We ran r2SCANh on monoclinic SnIn15MgK15O32 [Cm, No. 8] and found that its magnetic moment is 0.0 μB/atom.
When rhombohedral As4S30 [R3, No. 146] is calculated with r2SCAN+rVV10, the magnetic moment is 0.0 μB/atom.
We ran r2SCAN+D4 on monoclinic ScCuI4 [C2/m, No. 12] and found that its magnetic moment is 0.0 μB/atom.
We ran r2SCAN on orthorhombic Au4W5Ta5 [Cmmm, No. 65] and found that its magnetic moment is 0.0 μB/atom.
When WTeO6 [Imma] is calculated with r2SCAN+U, the magnetic moment is 0.0 μB/atom.
When monoclinic K2SH2Se [Pm, No. 6] is calculated with r2SCAN+rVV10, the magnetic moment is 0.0 μB/atom.
When triclinic Si2As2H7 [P-1, No. 2] is calculated with r2SCAN, the magnetic moment is 0.0 μB/atom.
When orthorhombic MoAg2O4 [Pnma, No. 62] is calculated with r2SCAN+rVV10, the magnetic moment is 0.0 μB/atom.
We ran r2SCAN on orthorhombic Hf2Sc2GeSi2Se [Cmcm, No. 63] and found that its magnetic moment is 0.0 μB/atom.
We ran HSE06+D3 on orthorhombic CuCl2 [Cmc21, No. 36] and found that its magnetic moment is 0.0 μB/atom.
When monoclinic BiSn16Al31Te16 [P2, No. 3] is calculated with HSEsol, the magnetic moment is 0.0 μB/atom.
When monoclinic Cr4Sb2O9 [C2/c, No. 15] is calculated with r2SCAN+U, the magnetic moment is 0.0 μB/atom.